[transition-state theory on r2SCAN+rVV10] amorphous HfO2 with 6.7 OH per 100 Å² of surface, B2H6 adsorbed, supercell area 1.19 nm², p_gas = 10 Pa (remark: not checked against measurements; one patch of a glass that a learned potential made): log10 θ_mol,eq (fractional, non-reactive) at 250 °C = -6.2